| compound | system | theory | remark | E(-2/-3) − E_V in terms of the 4H-SiC valence band edge [eV] |
|---|---|---|---|---|
| Si vacancy near the interface of SiO2 on 4H-SiC(11-20) | 4H-SiC side, 2.3 Å from interface no. 1 | HSE06 | one site in one model; this method missed its lab check | 3.10 |